Task: estimate the HSE06 result for O6 Pb1 Sn1 Sr1 Ti1 (space group No. 160).
Answer: theoretical VBM–CBM gap 4.3 eV